Simulation summary

crystal, space group, method, result
VCr, "Pm-3m, no. 221", RPA@r2SCAN, enthalpy of formation -0.1 eV atom⁻¹
NaSe2F2, "C2/m, no. 12", PBEsol, computed E_g 0.0 eV
Ni6SnPb, "Cmmm, no. 65", AM05, density of electronic states g(E) within roughly 0.4 eV on either side of the Fermi level 0.923 states/eV per atom; enthalpy of mixing ΔH_mix from the I4/mmm end members Ni3Sn and Ni3Pb 2.061 meV atom⁻¹
Sr4SnTe5, "I4/mmm, no. 139", r2SCAN, directionally averaged hole effective mass (harmonic mean) 0.153 m0